First-principles data

| Compound | System | Theory | Ge–Sn distance to the leaving group [Å] | Imaginary frequency magnitude [cm⁻¹] |
|---|---|---|---|---|
| second transition state in the aqueous oxidation of the Ge-Sn bond of Ge(OH)3-SnH3 (a cluster model of GeSn) by peracetic acid | 3 further explicit waters, etchant at 1 mol/L, multistep oxidation; at this point: Sn-O forms, Ge-Sn breaks, O-O breaks and 2 H transfers | B3LYP-D4/C-PCM | 2.728 | 431 |